Simulation summary

ZrCo3 (R-3m) | DFT-r2SCAN | crystallographic density Dx: 8.33 g/cm3 | E_compound − E_competing phases: 49 meV atom⁻¹ | cohesive energy per atom: 5.13 eV/atom | N(EF): 1.05 per eV per atom
ZnIn2GeN4 (Pna21) | DFT-r2SCAN | crystallographic density Dx: 6.59 g/cm3 | E_compound − E_competing phases: 34 meV atom⁻¹ | cohesive energy per atom: 3.85 eV/atom
tetragonal BaC2 (I4/mmm) | DFT-r2SCAN | crystallographic density Dx: 3.86 g/cm3 | E_compound − E_competing phases: 51 meV atom⁻¹ | cohesive energy per atom: 5.84 eV/atom [experimental value: density = 3.895 g/cm³ (tetragonal, X-ray)]
Cs2ZnSn (Cmcm) | DFT-r2SCAN | crystallographic density Dx: 4.23 g/cm3 | E_compound − E_competing phases: -33 meV atom⁻¹ | cohesive energy per atom: 1.78 eV/atom
CsAg (Fm-3m) | DFT-r2SCAN | crystallographic density Dx: 3.64 g/cm3 | cohesive energy per atom: 1.61 eV/atom
Co2NbMoS6 (P3m1) | r²SCAN+rVV10 | crystallographic density Dx: 5.06 g/cm3 | E_compound − E_competing phases: 51 meV atom⁻¹ | cohesive energy per atom: 4.98 eV/atom | N(EF): 0.16 per eV per atom
CaCr2O4 (Pnma) | r²SCAN+U | crystallographic density Dx: 4.82 g/cm3 | E_compound − E_competing phases: -71 meV atom⁻¹ [experimental value: density = 4.87 g/cm³ (β)]
Sc2TaS5 (P63/mmc) | r²SCAN+rVV10 | crystallographic density Dx: 4.30 g/cm3 | E_compound − E_competing phases: 113 meV atom⁻¹ | cohesive energy per atom: 5.74 eV/atom | N(EF): 0.23 per eV per atom
LaTa5N4 (P63/mmc) | DFT-r2SCAN | crystallographic density Dx: 13.77 g/cm3 | E_compound − E_competing phases: 221 meV atom⁻¹ | cohesive energy per atom: 7.29 eV/atom | N(EF): 0.29 per eV per atom
Ce2Mn3CoB12 (Pmm2) | DFT-r2SCAN | crystallographic density Dx: 6.40 g/cm3 | E_compound − E_competing phases: 15 meV atom⁻¹ | cohesive energy per atom: 5.93 eV/atom | N(EF): 0.32 per eV per atom
SrTiTeO5 (C2/c) | DFT-r2SCAN | crystallographic density Dx: 4.87 g/cm3 | cohesive energy per atom: 5.24 eV/atom
Sc2Re (Cmcm) | DFT-r2SCAN | crystallographic density Dx: 7.70 g/cm3 | E_compound − E_competing phases: 250 meV atom⁻¹ | cohesive energy per atom: 5.14 eV/atom | N(EF): 0.98 per eV per atom
SrLa2CuO5 (P4/mbm) | DFT-r2SCAN | crystallographic density Dx: 6.35 g/cm3 | E_compound − E_competing phases: 69 meV atom⁻¹ | cohesive energy per atom: 5.93 eV/atom
SrRu2O4 (I41/amd) | DFT-r2SCAN | crystallographic density Dx: 5.83 g/cm3 | cohesive energy per atom: 5.21 eV/atom
Lu2TeO6 (P2/c), no spin | DFT-r2SCAN | crystallographic density Dx: 8.72 g/cm3 | cohesive energy per atom: 5.84 eV/atom
Ag2HfGeO5 (P41) | DFT-r2SCAN | crystallographic density Dx: 7.07 g/cm3 | E_compound − E_competing phases: 57 meV atom⁻¹ | cohesive energy per atom: 5.23 eV/atom